Simulation summary

Ba₂MnSbO₆ in I4/mmm, tetragonal by r²SCAN+U -> abs(m_spin) on Mn (SOC) 3.38 μ_B, net spin magnetisation including spin-orbit coupling 4.00 μB per formula unit
BaMnSbF in P4/nmm, tetragonal by r²SCAN+rVV10 -> abs(m_spin) on Mn (SOC) 4.17 μ_B
UIBr3 in C2/m by r²SCAN+rVV10 -> abs(m_spin) on U (SOC) 1.84 μ_B
Hf₆VSb₂ in P6̄2m, hexagonal by r2SCAN meta-GGA -> abs(m_spin) on V (SOC) 0.61 μ_B, net spin magnetisation including spin-orbit coupling 0.87 μB per formula unit
PdAuF₆ in P2₁/c, monoclinic by r²SCAN+rVV10 -> abs(m_spin) on Au (SOC) 0.49 μ_B